Calculated properties

compound & symmetry & system & functional & result \\
\hline
LiNbO3-type ZnTiO3 & - & N_O & HSE06 hybrid DFT & (+2/+3) charge transition level above the VBM 1.50 eV; (+2/+3) charge transition level below the CBM 3.07 eV \\
Cs3AsS4 & Pnma & V_As & r2SCAN+rVV10 with HSE06 band edges & zero-phonon line energy E_ZPL for capture of a hole by the defect with charge -1 2.18 eV; Franck-Condon shift dFC for capture of a hole by a center of charge -1 0.60 eV; PL band maximum ħω_max for radiative capture of a VBM hole in charge state -1 1.58 eV; PL band width W(300 K) for hole capture by the -1 state 0.43 eV \\